Calculated properties

crystal  case  functional  remark  solute segregation energy to the energetically preferred site from a substitutional site in bulk CuAl2 (negative if bound) [eV]
Sn substituting for Cu at the Σ5 (310)[001] symmetric tilt grain boundary in θ-CuAl2  one solute atom per 0.91 nm²  RPBE  not checked against measurements  -0.25